1. SiGe (Pmma), (001) surface, 11.2 Å film, hydrogen-capped: DFT (PBEsol) (remark: doubtful: it includes the strain energy of another functional's geometry) surface formation energy with respect to the bulk and H2 molecules 0.569 J/m2
2. Si (silicon), (111) facet, slab thickness 12.6 Å, H-passivated: RPBE (remark: doubtful: it includes the strain energy of another functional's geometry) surface formation energy with respect to the bulk and H2 molecules 0.096 J/m2
3. 3C-SiC (F-43m), (110) surface, 7.7 Å film, hydrogen-capped: r2SCAN meta-GGA surface formation energy with respect to the bulk and H2 molecules -0.066 J/m2
4. R8 germanium (#148), (10-10) facet, slab thickness 6.5 Å, H-passivated: PET-MAD-S 1.6 (machine-learned potential) surface formation energy with respect to the bulk and H2 molecules 0.408 J/m2
5. SnGe (F-43m), (110) surface, 11.0 Å film, hydrogen-capped: PET-OMAD-S (machine-learned potential) surface formation energy with respect to the bulk and H2 molecules 0.421 J/m2
6. alpha-tin, (001) facet, slab thickness 11.6 Å, H-passivated: DFT (PBE) surface formation energy with respect to the bulk and H2 molecules 0.651 J/m2